Calculated properties

compound & case & method & remark & log10 of the net rate per site in s⁻¹, ignoring competing reactions (150 °C) & log10 of the net rate per site in s⁻¹, ignoring competing reactions (250 °C) & log10 of the net rate per site in s⁻¹, ignoring competing reactions (350 °C) & log10 of the net rate per site in s⁻¹, ignoring competing reactions (450 °C) \\
\hline
OH-terminated amorphous SiO$_{2}$ (4.1 OH nm⁻²) & reaction O-H* + HfCp(NMe2)3 → O-Hf(C5H5)(NMe2)2* + HNMe2 (HfCp(NMe2)3 = (cyclopentadienyl)tris(dimethylamido)hafnium), A = 1.45 nm², P = 10 Pa & transition-state theory on rev-vdW-DF2//r2SCAN+rVV10 & this method missed its lab check on sticking probabilities; one patch of a glass that a learned potential made; the slab has a lower form & 4.1 & 4.1 & 4.0 & 3.6 \\